Formula; Space group; Method; Refractive index at 589 nm (along a); Refractive index at 589 nm (along b); Refractive index at 589 nm (along c)
RbPbScF6; Imma; r2SCAN shifted to the HSE06 gap+SOC; 1.57; 1.62; 1.60